cubic MgZnIn₄O₈ (F4̄3m)
functional: SevenNet-0 (machine-learned potential)
B_0: 131 GPa

tetragonal TiMoN (I4₁md)
functional: MACE-MPA-0 (machine-learned potential)
B_0: 235 GPa

tetragonal Mg₃H₂Cl₄ (I4/mmm)
functional: PBEsol
B_0: 26 GPa

Al3GaTeSe3 (Cm)
functional: PET-OMAD-S+D3(BJ) (machine-learned potential)
B_0: 35 GPa

monoclinic HfSnS₄ (P2₁)
functional: PBEsol
B_0: 81 GPa

monoclinic In₃PAsSb (Cm)
functional: PBEsol
B_0: 54 GPa

rhombohedral WMo₆ (R3̄)
functional: SevenNet-0 (machine-learned potential)
B_0: 262 GPa

Hf2CoPt3Si4 (Cm)
functional: PET-OMat-S (machine-learned potential)
B_0: 181 GPa

monoclinic CoAl₆ (C2/m)
functional: MEAM (force field)
B_0: 101 GPa

zinc-blende Si₀.₅Ge₀.₅
functional: PET-OMat-S (machine-learned potential)
B_0: 73 GPa

cubic perovskite CaTiO₃
functional: PBEsol
B_0: 190 GPa
expt.: CaTiO3 (Pnma): bulk modulus 176 GPa

cubic Li₆CdCl₈ (Fm3̄m)
functional: PBE
B_0: 28 GPa

trigonal SnGe₂SeTe₂ (P3m1)
functional: PBE
B_0: 33 GPa

trigonal SnGe₇Si₄ (P3m1)
functional: PET-MAD-S 1.6 (machine-learned potential)
B_0: 68 GPa

triclinic ordered Hf₀.₂₅Zr₀.₇₅O₂ (P1)
functional: SevenNet-0 (machine-learned potential)
B_0: 163 GPa

triclinic SnGe₂SiO₈ (P1̄)
functional: SevenNet-l3i5+D3(BJ) (machine-learned potential)
B_0: 220 GPa

triclinic TaWSi₄ (P1̄)
functional: PET-MAD-S 1.6 (machine-learned potential)
B_0: 171 GPa

orthorhombic InAl₃AsPSb₂ (Pmm2)
functional: PBE
B_0: 56 GPa

orthorhombic Fe₂Ni₃ (Immm)
functional: PET-OMat-S (machine-learned potential)
B_0: 183 GPa

monoclinic Hf₃W₃C₅ (Cm)
functional: PET-OMat-S (machine-learned potential)
B_0: 228 GPa

TiNb5C3N3 (Cm)
functional: PET-OMat-S (machine-learned potential)
B_0: 276 GPa

orthorhombic Cs₂Au₂Br₃Cl₃ (Fmm2)
functional: PET-OMAD-S (machine-learned potential)
B_0: 14 GPa

monoclinic Ge₃Sn₂SiN₈ (C2)
functional: PET-MAD-S 1.6 (machine-learned potential)
B_0: 185 GPa

orthorhombic ScVAl₂ (Pmmm)
functional: MACE-MPA-0 (machine-learned potential)
B_0: 103 GPa

monoclinic InAlO₃ (C2/m)
functional: MACE-MPA-0 (machine-learned potential)
B_0: 141 GPa

monoclinic Ti₂CSi (P2₁/m)
functional: PET-OMAD-S (machine-learned potential)
B_0: 167 GPa

tetragonal Na₂HF (P4/mmm)
functional: PET-MAD-S 1.6 (machine-learned potential)
B_0: 34 GPa

orthorhombic WGeSi (Cmmm)
functional: MACE-MPA-0 (machine-learned potential)
B_0: 229 GPa

monoclinic ordered GaSe₀.₂₅S₀.₇₅ (Cm)
functional: PBE+D3(BJ)
B_0: 34 GPa

monoclinic AgTePS (Cc)
functional: PBEsol
B_0: 24 GPa

K6MnCl8 (Fm-3m)
functional: PBEsol
B_0: 18 GPa

tetragonal Au₈Pd₄InBi₃ (I4/mmm)
functional: PET-MAD-S 1.6 (machine-learned potential)
B_0: 116 GPa